Calculated properties

At the r2SCAN+SOC level, IrPtSn4 in P4/mmm (+1.6% (001) biaxial strain) shows a cell volume per atom of 22.3 Å3/atom.